Calculated properties

a-InGaZnO4 at a low density of 5.24 g/cm³, Ga atom (bonded to 5 O; 2.17 Å from the defect) at an O vacancy (charge 0; the missing O was bonded to 2 In and 1 Ga; nearest metals In at 1.7 Å, In at 1.8 Å, Ga at 2.2 Å, Ga at 2.9 Å and In at 3.4 Å)
functional: HSE06 on r²SCAN geometries
remark: such values missed their lab check; a learned potential made the glass
C_Q(⁷¹Ga): 11.3 MHz